DFT results

r²SCAN gives Y4PtSe3 [Cmmm] a mean interband ε2 from 800 to 2500 nm of 19. r²SCAN gives CuAg8 [I4/mmm] a mean interband ε2 from 800 to 2500 nm of 2.6. r²SCAN predicts that Zr2Zn3In [Fmmm] has a mean interband ε2 from 800 to 2500 nm of 25. r²SCAN predicts that Sc2MgZn16 [R3m] has a mean interband ε2 from 800 to 2500 nm of 49. r²SCAN gives Hf3GeAs2 [Immm] a mean interband ε2 from 800 to 2500 nm of 9.3. r²SCAN predicts that ScCuAl5 [P4/mmm] has a mean interband ε2 from 800 to 2500 nm of 31. r²SCAN gives BaNiRhSn2 [I-4m2] a mean interband ε2 from 800 to 2500 nm of 18. r²SCAN predicts that MgSi [P-1] has a mean interband ε2 from 800 to 2500 nm of 24. r²SCAN predicts that Ba3Pd3Au2 [Cmcm] has a mean interband ε2 from 800 to 2500 nm of 21. r²SCAN predicts that Sc2Bi [P4/nmm] has a mean interband ε2 from 800 to 2500 nm of 19. r²SCAN gives OsAl [Pm-3m] a mean interband ε2 from 800 to 2500 nm of 4.0. r²SCAN predicts that Cr5Ir [P4/mmm] has a mean interband ε2 from 800 to 2500 nm of 25.